Simulation summary

When monoclinic ordered Ge0.5Si2.5N4 (Pm, No. 6) (-2% biaxial strain parallel to (001)) is calculated with GFN1-xTB (tight binding), the mean electron effective mass is 0.81 electron masses. We ran GGA-PBEsol on monoclinic TiSi2O6 (C2, No. 5) (remark: doubtful) and found that its mean electron effective mass is 5.67 electron masses. We ran GGA-PBEsol on Cs2PNO6 (Pm) (+1% biaxial strain in the (100) plane) and found that its mean electron effective mass is 1.01 electron masses. When monoclinic Cd5Zn5S2Te8 (Cm, No. 8) (+2% equibiaxial strain in (100), other strain components zero) is calculated with DFT-LDA (remark: doubtful: the gap is so narrow that the bands may be inverted), the mean electron effective mass is 0.06 electron masses. We ran GGA-PBEsol on cubic Sr2CaMoO6 (Fm-3m, No. 225) and found that its mean electron effective mass is 0.82 electron masses. We ran GGA-PBEsol on Y2GaVO7 (Cm) (-0.75% uniaxial strain along [010]) (remark: doubtful) and found that its mean electron effective mass is 3.77 electron masses. When BaTiO3 (P4mm) is measured, the electron mass is 6.5 m_e (n-type). When orthorhombic perovskite BaTiO3 (+1.5% biaxial strain parallel to (010)) is calculated with GLLB-SC, the mean electron effective mass is 0.94 electron masses. We ran TPSS on rhombohedral LiBrF6 (R-3, No. 148) (remark: doubtful) and found that its mean electron effective mass is 7.03 electron masses. When unstrained SiC (phase not stated) is measured, the electron mass is 0.6 m_e (mean value). When 2H-SiC (P63mc, No. 186) (+1.2% biaxial strain parallel to (10-10)) is calculated with GGA-PBE, the mean electron effective mass is 0.36 electron masses. When trigonal ordered Ga0.125Al0.875N (P3m1, No. 156) (under 4.5 GPa) is calculated with DFT-LDA, the mean electron effective mass is 0.35 electron masses. When MgNi2O3 (P-3m1) (-3% biaxial strain in the (0001) plane) is calculated with WC, the mean electron effective mass is 1.04 electron masses. When MgO (Fm-3m) is calculated with DFT-LDA, the mean electron effective mass is 0.33 electron masses. When orthorhombic LaYAl2O6 (Imm2, No. 44) is calculated with GGA-PBEsol, the mean electron effective mass is 0.80 electron masses. We ran GGA-PBE on Na2TaNbO6 (P4/mmm) (+3.38% shear strain between [001] and [100]) (remark: doubtful) and found that its mean electron effective mass is 0.40 electron masses. We ran GGA-PBE on cubic CsPbBr3 (Pm-3m, No. 221) (+2.25% shear, axes [001] and [110]) and found that its mean electron effective mass is 0.23 electron masses. When rhombohedral YCdInO4 (R3m, No. 160) is calculated with DFT-LDA, the mean electron effective mass is 0.21 electron masses. We ran GGA-PBE on rhombohedral Al2InGaO6 (R3, No. 146) and found that its mean electron effective mass is 0.31 electron masses. When Pb3HfF10 (Pmmm) is calculated with GGA-PBE, the mean electron effective mass is 0.46 electron masses. When orthorhombic HfWO5 (Pmn21, No. 31) is calculated with GGA-PBEsol, the mean electron effective mass is 0.67 electron masses. When tetragonal Pb3Ti2SiO9 (P4/mmm, No. 123) is calculated with revPBE, the mean electron effective mass is 0.66 electron masses. When rhombohedral ordered Ga0.8Al0.2As (R3m, No. 160) is calculated with r2SCAN+rVV10, the mean electron effective mass is 0.05 electron masses. We ran GGA-PBEsol on monoclinic SiCO4 (P21, No. 4) and found that its mean electron effective mass is 0.58 electron masses. We ran DFT-LDA on MgZn2O3 (P3m1) (+0.75% biaxial strain in the (10-10) plane) and found that its mean electron effective mass is 0.23 electron masses. We ran PBEsol+U on monoclinic HfZr2TiO8 (P2, No. 3) (+2.25% shear, axes [010] and [001]) and found that its mean electron effective mass is 0.82 electron masses.